Simulation summary

zinc-blende GaP (F-43m), Ru on Ga's site, charge -1, spin 1, about C3v symmetry, nucleus: Ga with 4 P at 2.34 to 2.37 Å, 3.85 Å from the atom with the most spin, mean of 6 alike | r²SCAN on HSE06 geometries (remark: the ground state is unsure; the isotropic part lacks core polarization; in a test radical the isotropic part was over 25% off the all-electron value) | A_iso(⁶⁹Ga) 71.1 MHz | b(⁶⁹Ga) (axial hf term, A∥ = a + 2b) 2.71 MHz
bare GaN(10-10), surface Ga atom (bonded to 4 N, and to Al of the adsorbate; 1.1 Å below the adsorbate-free surface's top heavy atom) beside reacted AlMe3 (split into CH3Al (on Ga and N) and 2 × CH3 (on Ga)), coverage 1.01 per nm² | HSE06 ΔSCF on r²SCAN+rVV10 geometries (remark: its lab check passed, but had no case like this; its calibration, in a metal, may not carry over; other products may be lower) | EB(Ga 2p3/2) (adsorbate-free surface E_vac = 0, calibrated to one experimental line) 1121.74 eV